DFT results

NaNb3O6 (Immm) was studied in hybrid DFT (HSE06), where its mean atomic volume equals 11.8 Å³/atom.